Simulation summary

Q: What does PET-MAD-S 1.6 (machine-learned potential) give for monoclinic TaAsP (Cm, monoclinic)?
A: The cell volume per atom is 17.0 Å³/atom.